Simulation summary

[RPBE] Mn diffusion along the Σ5 (001) twist grain boundary in fcc Cu (remark: the same calculation in r2SCAN missed its lab check): migration energy of the Mn–vacancy pair on Cu sites along [310] = 0.31 eV